r²SCAN+rVV10 run on amorphous SiO2 with 4.1 F per nm², etch step (*O)2SiF2 + ClF3(g) → (*O)SiF3 + *OClF2 (ClF3 breaking the Si-O back bond), at the Si that starts bonded to F at 1.56, F at 1.58, O at 1.60 and O at 1.61 Å, whose 1.61 Å bond breaks, 1.45 nm² cell (remark: one edge is a state of the slab's back; one patch of a glass that a learned potential made; one site of one small amorphous model; the surface is metastable, as it has a lower form) finished: energy of the highest occupied state of the initial slab, referenced to vacuum = -8.85 eV, LUMO level of the slab before the etch step (E_vac = 0) = -2.36 eV